Simulation summary

We ran harmonic transition-state theory on optB88-vdW//rev-vdW-DF2 on chlorine-assisted abstraction HCOOH* + Cl* → HCOO* + HCl* on Mo(110) precovered with 5.3 Cl per nm² (in-plane cell area 1.12 nm²) (remark: the same calculation in rev-vdW-DF2 missed its lab check on clean surfaces' barriers; an adsorbed state may be short-lived; the layer rearranges into a higher form than its reference, and a lower one may exist; only an estimate, as no saddle converged) and found that its 300 °C reverse rate constant per site at unit coverages, log10(k/s⁻¹) is 9.1.